First-principles data

crystal & symmetry & system & functional & remark & result \\
\hline
strontium gallium germanide SrGa$_{4}$Ge$_{3}$ & P4/mmm & - & DFT-HSE06 & - & DOS within ~0.2 eV of E$_{F}$ 0.397 states/eV per atom \\
hafnium titanium palladium germanide HfTiPd$_{2}$Ge$_{4}$ & P4mm & - & DFT-HSE06 & - & lowest zone-center optical phonon frequency (negative if imaginary) 83.19 cm⁻¹ \\
strontium aluminum phosphide SrAl$_{2}$P$_{2}$ & P6$_{3}$/mmc & - & MACE-MPA-0 (machine-learned potential) & - & bulk modulus B$_{0}$ 69 GPa \\
C$_{4}$H$_{12}$Cl$_{2}$CoN$_{20}$ & P4nc & P = 4 GPa & DFT-PBEsol & - & total magnetic moment per atom 0.03 Bohr magnetons per atom \\
intermetallic LaHg$_{2}$Tl & Fm$\bar{3}$m & - & DFT-PBEsol & - & Fermi-surface average of v$_{F}$ 5.860 10⁵ m/s; isotropic shear modulus μ (Hill approximation) 14.46 GPa; Young's modulus (Voigt–Reuss–Hill average) 40.18 GPa; C11 69.12 GPa; C12 56.57 GPa; C44 25.01 GPa \\
Cr4C3O & Cmmm & - & SevenNet-0 (machine-learned potential) & doubtful: it relaxed to a cell whose proportions differ from the given one's by over 8% & lowest zone-center optical phonon frequency (negative if imaginary) 129.7 cm⁻¹ \\
intermetallic Co$_{3}$Pt$_{2}$Cu & C2/m & ε$_{biax}$ = -1.5% in the (001) plane & DFT-PBEsol & - & volume 12.2 Å³/atom \\
intermetallic TaFeIrNi & Pmmm & - & PET-OMat-S (machine-learned potential) & without LO-TO splitting & maximum zone-center phonon frequency (no LO-TO splitting) 240 cm⁻¹ \\